Sr₂LaF₈(001) (Immm, #71) (18.2 Å slab) was studied in r2SCAN+SOC (remark: doubtful: it includes the strain energy of another functional's geometry), where its surface energy equals 0.69 J/m².
Within SevenNet-l3i5 (machine-learned potential), Sb substituting for Te in stannite Cu2HgSiTe4 (I-42m) (1 in 16) is found to have a substitution energy of 0.55 eV.
Within hybrid DFT (HSE06), substitutional scandium on the hafnium site (ScHf) (16-fold site) in HfCr₃ (C2/m, #12) (1 out of 9) is found to have a substitution energy of 0.70 eV.
Within DFT (r2SCAN), YNbN₂(010) (Pnma, #62) (8.1 Å slab) is found to have a surface energy of 2.12 J/m².
Sr₄S₃(101̄1) (R3̄m, #166) (10.9 Å slab) was studied in DFT (r2SCAN), where its density of states within about 0.2 eV of the Fermi level equals 0.300 states/eV per atom.
A neutral In-on-Sc antisite (site 2 of 2) in Sc3In3Ga2N8 (C2/m) (48-atom cell, from the pure elements) was studied in PET-OMat-S (machine-learned potential), where its defect formation energy equals 4.41 eV.
YNi₃Si₂ (P6/mmm, #191) was studied in DFT (r2SCAN), where its density of states within about 0.4 eV of the Fermi level equals 0.606 states/eV per atom.
Substitutional indium on the tin site (InSn) in ScPt₉Sn₂ (P4/mmm, #123) (1 out of 4) was studied in DFT (r2SCAN), where its density of states within about 0.4 eV of the Fermi level equals 0.502 states/eV per atom.
Ir3ZnGa2 (P4/mmm) was studied in hybrid DFT (HSE06) (remark: doubtful: it includes the strain energy of another functional's geometry), where its energy of formation equals -0.55 eV per atom.
Within MACE-MPA-0 (machine-learned potential), Mn2Sn3Pb (Fmm2) is found to have a transverse speed of sound in a polycrystal of 1.824 km/s and an elastic Debye temperature of 216.5 K.
A neutral nitrogen vacancy (Vac_N) (5-fold site) in Ca₂VN₃ (Cmc2₁, #36) (36-atom host supercell) was studied in HSE12s, where its computed gap between filled and empty levels equals 1.688 eV, its net spin moment of the cell equals 1 μB and its largest spin moment on one atom equals 0.916 μB.
KMoPO₅Cl(100) (P4/nmm, #129) (9.7 Å slab) was studied in r2SCAN+rVV10, where its largest spin moment on one atom equals 0.491 μB.
Substitutional palladium on the silicon site (PdSi) in Hf₃Si₂ (P4/mbm, #127) (x_Pd = 12.5%) was studied in DFT (PBEsol), where its density of states within about 0.4 eV of the Fermi level equals 0.738 states/eV per atom.
Substitutional palladium on the rhodium site (PdRh) (next to 4 Mg and 4 Y) in MgY₂Rh₃ (P3̄m1, #164) (1 out of 18) was studied in DFT (r2SCAN), where its lattice constant a equals 4.701 Å, its lattice constant c equals 11.50 Å, its mean distance from the doped site to its 8 nearest neighbours equals 2.876 Å and its change in volume per atom equals 0.408 %.
Within DFT (PBEsol), Sn₄Ge₄SeTe₇ (P1, #1) is found to have a computed gap between filled and empty levels of 0.182 eV.
Substitutional carbon on the nitrogen site (CN) (next to 1 Hf and 5 Ti) in ordered Hf₀.₅Ti₂.₅N₂ (P1̄, #2) (1 out of 12) was studied in GAM (remark: doubtful: it includes the strain energy of another functional's geometry), where its substitution energy equals 1.39 eV.